Compound  Symmetry  Functional  Remark  ω_max(Γ) [1/cm]
Al2PSb  P3m1, #156  DFT (LDA)  without LO-TO splitting  417